Simulation summary

* SiFI3(ads) → SiI3(ads) + F(ads) on HfSi(210) (Si termination, b < c < a setting): rev-vdW-DF2 (remark: this method missed its lab check; it probably has a faster way to split) ETS − E(gas-phase reactant) -1.36 eV
* clean m-HfO2(001), etch step *HfF + HF(g) → *HfF-F + H (on 1 O), where F is shared with Hf (HF splitting its H-F bond; once the site has reacted with 1 HF), lateral cell area of 1.06 nm²: r2SCAN+rVV10 (remark: the surface is metastable, as it has a lower form) d_Hf-F (new bond, product) 2.13 angstrom
* *C2H2 → *CHC + *H on NiAl(100) (Al-terminated): rev-vdW-DF2 (remark: not checked against measurements) reaction energy for separately adsorbed reactants and products 0.50 eV
* ZrSi2 in #63, freestanding nanowire (growth direction [100], diameter 0.93 nm), 15 atoms per unit cell, composition Zr5Si10: PBEsol on rescaled r2SCAN geometries (remark: partly reconstructed from the ideal cut; its moments gain little, and may vanish with more k-points) density of states at the Fermi level 0.540 states/(eV atom)
* bare zinc-blende ZnS(110), etch step ClF3(g) → ClF2 (on 1 S and 1 Zn) + F (on 1 Zn) (ClF3 breaking its Cl-F bond), lateral cell area of 1.22 nm²: r2SCAN+rVV10 TS Bader partial charge on the reacting Zn atom 0.98 e, TS Bader partial charge on the reacting S atom -0.65 e, TS Bader partial charge on the reacting Cl atom 0.92 e, TS Bader partial charge on the reacting F atom -0.47 e
* the second transition state in the aqueous cleavage of the In-As bond of In(OH)2(H2O)-AsH2 (a cluster model of InAs) by HF, 4 further explicit waters, etchant at 1 mol/L, a path on which the metal first binds the new group; at this point: 3 H transfers: B3LYP-D4/C-PCM length of the In–As bond to the leaving group 2.606 angstrom, magnitude of the imaginary wavenumber 1077 cm⁻¹
* HfO2/SiO2 on (001) Si0.75Ge0.25 coherently strained to silicon, O atom (bonded to 2 Si at 1.61 to 1.64 Å with an angle of 128°; 3.8 Å from the defect's centre; 0.9 Å into the amorphous SiO2 from the Si0.75Ge0.25/SiO2 interface at the channel's upper face) at P on Si's site with added H (charge 0; 1.9 Å into the Si0.75Ge0.25 from the Si0.75Ge0.25/SiO2 interface at the channel's upper face) in a stack: PBEsol ΔSCF on HSE06 geometries (remark: atoms' shifts narrowly missed their lab check; one small model of the interface; the alloy is an ordered stand-in) O 1s XPS peak shift on the binding-energy scale, measured from the mean position inside the defect-free amorphous SiO2 covering the top of the channel -0.76 eV, initial-state term of the O 1s binding-energy shift relative to the average line in the amorphous SiO2 on the channel's top face without the defect -0.22 eV, final-state (core-hole screening) term of the O 1s binding-energy shift relative to the average line in the amorphous SiO2 on the channel's top face without the defect -0.54 eV
* intermediate species in the vapor-phase ligand exchange of CuCl with Ga(CH3)3 producing Cu(CH3) and Ga(CH3)2Cl, 2S+1 = 1, both reactant-side and product-side bonds present: ωB97M-V//ωB97X-D3(BJ) (remark: not checked against measurements) enthalpy minus the summed enthalpies of the isolated reactants, all at 298 K -125.2 kJ mol⁻¹
* TiSi2 in #70, niobium atoms randomly occupying titanium lattice sites, 19% of Ti sites, equivalent to 6.2 per 100 total lattice sites: DFT-PBEsol D_calc 4.47 g/cm^3, ΔV/V0 vs. the defect-free crystal with equal site count (uncertainty ≥ 0.5 percentage points) 1.0 %
* aqueous-phase rupture of the Si–O linkage by the HF2⁻ ion in aluminum silicate modeled as the cluster SiF3-OAl(OH)2(H2O), explicit solvation by 3 further H2O, 1 mol dm⁻³ etchant, by an associative mechanism: LC-ωPBE-D3(BJ)/SMD//B3LYP-D4 (remark: this method missed its lab check; includes the metal's uptake of water; the metal may hold too few waters; forms with a further bridge, which can be much lower, were left out) Gibbs free energy of the fourth transition state (Si-O bond cleavage) relative to the separated reactants at 25 °C -2.2 kJ mol⁻¹, product-complex free energy at 25 °C, referenced to the free reactants -20.4 kJ mol⁻¹
* V2AlC in #194, Y diffusion by exchange with a vacancy, substituting for Al, as a complex with a vacant Al site: PBEsol on r2SCAN geometries (remark: the same calculation in r2SCAN missed its lab check; an upper bound; diffusion in real samples may be far faster) equilibrium-vacancy diffusion activation energy with μ_Al set to bulk Al 3.41 eV
* rocksalt MgO, Na_{Mg}–Va_{Mg} pair, charge +1, spin 2, about C2v symmetry, nucleus: O with 6 Mg at 2.07 to 2.14 Å, 2.81 Å from the atom with the most spin, mean of 2 alike: r2SCAN on HSE06 geometries electric quadrupole interaction constant eQV_zz/h of O-17 -1.24 MHz, atomic spin population (Voronoi partitioning) 0.073 electrons
* α-cristobalite SiO2(101) with 4.9 single silanols per nm², band of the Ta-O stretch of OH bonded to Ta (one mode per cell) at the reacting site after the step Ta-O-H* + HfCl4 → Ta-O-HfCl3* + HCl (earlier: TaCl5 binds at O-H and loses Cl as HCl, then H2O replaces the grafted group's Cl with OH, releasing HCl (four times)), 1.6 nm² cell: DFT-PBEsol (remark: the product may have lower forms) bond length averaged over the stretching bonds 1.867 angstrom
* α-quartz GeO2, Hf_{Ge}–N_{O} pair, charge +1, spin 1, about C1 symmetry, nucleus: Hf with 4 O at 1.90 to 2.27 Å and 1 N at 2.35 Å, part of the defect, 2.35 Å from the atom with the most spin: DFT-HSE06 (remark: the isotropic part lacks core polarization) Hf-177 isotropic HFCC -14.2 MHz, dipolar ¹⁷⁷Hf hyperfine coupling constant T (A∥ = a_iso + 2T) -0.36 MHz
* Ta in #229, Ta-site P impurity at the mixed dislocation (b = 1/2⟨111⟩, character angle 71°), Burgers vector b = 1/2⟨111⟩, ξ = ⟨111⟩, glide on (110), linear defect density of 1 per 8.5 Å: DFT-PBEsol (remark: the same calculation in r2SCAN missed its lab check) defect–dislocation interaction energy, with attraction counted as positive 1.64 eV
* Mo in Im-3m, Ru-Cl pair (Ru on Mo's site and Cl on Mo's site), 108-site supercell: DFT-r2SCAN (remark: not checked against measurements; only an order of magnitude, with no vibrational entropy) equilibrium log₁₀[c_pair/(c1 c2)] in dilute solution at 100 °C (c1 and c2 for unpaired atoms, all concentrations per host atom) 5.9, equilibrium log₁₀[c_pair/(c1 c2)] in dilute solution at 400 °C (c1 and c2 for unpaired atoms, all concentrations per host atom) 3.7
* diamond cubic Si, Bi_{Si}–Bi_{Si} pair, net magnetization 1 μB (q = +1), 0 μB (q = 0): DD-r2SCAN (remark: one charge is never the lowest (negative U); it has rearranged away from the named sites; the pair isn't bound at some charges; such values missed their lab check) vertical photoionisation energy for electron release from charge state 0 0.67 eV, vertical emission energy for recombination of a valence band hole with the defect in charge state 0 0.47 eV
* rutile TiO2 in P42/mnm, Os on Ti's site, charge +2, spin 1, about C2h symmetry, nucleus: Os with 6 O at 1.87 to 1.95 Å, part of the defect and with the most spin: DD-PBE0 on HSE06 geometries (remark: transition-metal guests' couplings missed their lab check; much of the isotropic part may be the PAW potential's error; the PAW potential made test molecules' isotropic parts too large; the orbital term is left out, and may be large; the isotropic part lacks core polarization) A_iso(¹⁸⁹Os) -295 MHz
* w-AlN, Co_{Al}, charge state +1, 5 unpaired electrons, free-carrier scattering neglected, directionally averaged: HSE06 (partly with r2SCAN force constants) + T-matrix and Boltzmann transport (remark: the same calculation in r2SCAN missed its lab check on dopants that give free carriers; the defect's scattering is probably a little low; leaves out scattering by the defect's spin or reorientation) defect density threshold for 10% suppression of κph at T = 300 K 9.3e+18 cm⁻³, defect density threshold for 50% suppression of κph at T = 300 K 1.4e+20 cm⁻³
* wurtzite Al0.67Sc0.33N(0001) capacitor with short-circuited Pd(001) electrodes, monodomain ferroelectric 8 cation layers thick, fcc Pd strained to be commensurate with it, less abundant cation ordered into zigzag chains, sharp interfaces: PBEsol on r2SCAN+rVV10 geometries (remark: the same calculation in HSE06 missed its lab check; the electrode is strained by up to 6.7%; an electrode reconstructed) electron injection barrier at the electrode from which the polarization points away 1.69 eV, Φn (P pointing toward the interface) 1.19 eV, hole barrier height for polarization directed away from the interface 0.95 eV, p-type Schottky barrier with polarisation pointing towards the interface 1.45 eV
* indium gallium oxide (amorphous, 1 In per 1 Ga), O atom (of a hydroxyl; neighbours Ga at 2.12 Å (which has 4 O), In at 2.15 Å (6 O), In at 2.24 Å (6 O); H at 0.978 Å; 0.98 Å from the defect) at an O vacancy holding two H (charge +2; as one H on metal and a hydroxyl; the missing O was bonded to 2 In and 2 Ga; nearest metals Ga at 2.0 Å, In at 2.3 Å, Ga at 2.3 Å, In at 3.0 Å and In at 3.3 Å): LAK ΔSCF on r2SCAN geometries (remark: a learned potential made the glass; without the cell's charged background, about 0.2 eV higher per unit of positive charge) oxygen 1s core-level binding energy minus its mean value in the film without defects 1.32 eV
* ZrSiO4 in I41/amd, F on O's site, charge 0, spin 1/2, about Cs symmetry, nucleus: Zr with 8 O at 2.12 to 2.31 Å, 3.63 Å from the atom with the most spin: PBEsol on HSE06 geometries (remark: hardly checked against measurements for such a metal; this charge is never the stable one; much of the isotropic part may be the PAW potential's error; the isotropic part is numerically unsure by about 3 MHz; the orbital term is left out, and may be large; the isotropic part lacks core polarization) isotropic component of the ⁹¹Zr hyperfine tensor -11.5 MHz
* bilayer of SnSSe (S-Sn-Se from the bottom) in AbC AbC stacking, atomic planes listed from the bottom, A/B/C for anions and a/b/c for cations: optB86b-vdW (remark: not checked against measurements) valence band edge referenced to the upper vacuum level -5.951 eV, CB edge position vs. top vacuum level -5.255 eV
* antiferrodistortive SrTiO3, Os_{Ti}, net magnetization 0 μB (q = +4), 1 μB (q = +3): DD-r2SCAN (remark: depends on the cell's size; may include a distortion of the host itself) (4+/3+) level relative to the valence band maximum 0.83 eV, (4+/3+) level's depth below the conduction band minimum 2.92 eV